Simulation summary

When Fr2MoBr6 (Fm-3m) is calculated with r²SCAN+U+rVV10, the formation energy is -1.4 eV per atom.

We ran r²SCAN shifted to the HSE06 gap on KTi2H2F11 (P-1) and found that its zero-frequency electronic refractive index is 1.49, its electronic part of the relative permittivity (ε_el) is 2.21, its index of refraction n for 589 nm light is 1.50, its long-wavelength Δn is 0.014, its optical birefringence at 589 nm is 0.015 and its ν_d is 50.